Formula & Symmetry & System & Functional & Result \\
\hline
intermetallic CoNiCu4(11-20) surface & P3m1, no. 156 & 7.5 Å thick layer & DFT (r2SCAN) & computed electronic band gap 0.00 eV \\
KGeF3 & - & (100) slab, thickness ≈ 14 Å, indices referred to the ordered cell & HISS & computed electronic band gap 4.90 eV \\
Sn2GeSiO8(010) surface & Imm2, no. 44 & 9.7 Å thick layer & hybrid DFT (HSE06) & electron affinity (EA) 5.51 eV \\
BaVAs2O8 & C2/m & (100) surface, 12.3 Å film & hybrid DFT (HSE06) & computed electronic band gap 0.00 eV \\